| Compound | Space group | Method | Calculated energy band gap [eV] |
|---|---|---|---|
| Ce₃Th₂O₉ | Cm | HSE06 | 0.20 |
| Na₂NiPd₂O₆ | C2/m | HSE06 | 2.71 |
| Na2PbUF8 | Pmmm | HSE06 | 3.60 |
| Na₂InPuTe₄ | P2/m | HSE06 | 0.00 |